Calculated properties

We ran r2SCAN on Cu2ZnIn2S5 (Cm) (remark: doubtful: it includes the strain energy of another functional's geometry) and found that its heat of formation is -0.7 eV atom⁻¹.